Simulation summary

La2Ni4GeSi3 (space group P-4m2), neutral Si vacancy (5-fold site), 30-atom cell; r2SCAN+rVV10; electronic DOS in a window of about ±0.4 eV centered on the Fermi energy 0.563 states/eV per atom